Compound; Symmetry; Method; Magnetization M [μ_B/atom]
X2-Sc2SiO5; -; r²SCAN+rVV10; 0.00
BaTi5O11; No. 14; r2SCAN; 0.00
L12 ZrAl3; No. 221; r2SCAN; 0.00
cubic PbZrO3; No. 221; r²SCANh; 0.00
ordered InAs0.75P0.25; No. 25; r²SCAN+rVV10; 0.00
ordered AlSb0.5P0.5; No. 115; HSE06; 0.00
La2MnSb4; No. 115; r2SCAN; 0.65
Ca2La3Ge3; No. 193; r2SCAN; 0.00